DFT results

Formula & System & Method & Remark & Result \\
\hline
gaseous Co(O2CH) & name: (formato)cobalt & ωB97M-V//ωB97X-D3(BJ) & not checked against measurements & vertical ionization energy 7.89 eV; adiabatic ionization energy 7.66 eV; vertical electron affinity 0.91 eV; adiabatic electron affinity (the anion is rearranged) 1.20 eV; anion vertical detachment energy (the anion is rearranged) 1.78 eV \\
gaseous (SiMeCl2)2 & name: 1,1,2,2-tetrachloro-1,2-dimethyldisilane & ωB97M-V//ωB97X-D3(BJ) & - & vertical ionization energy 9.80 eV; adiabatic ionization energy 9.08 eV; adiabatic electron affinity 0.54 eV \\
gaseous ReI4 & name: rhenium tetraiodide & CCSD(T)//ωB97X-D3(BJ) & not checked against measurements & vertical ionization energy 7.49 eV; adiabatic ionization energy 7.35 eV; adiabatic electron affinity 3.43 eV \\
gaseous NHSiMe3 & name: trimethylsilylaminyl radical & B2GP-PLYP-D3(BJ)//ωB97X-D3(BJ) & not checked against measurements & vertical ionization energy 9.68 eV; adiabatic ionization energy (the cation is rearranged) 5.58 eV; vertical electron affinity 1.34 eV; anion vertical detachment energy 2.17 eV \\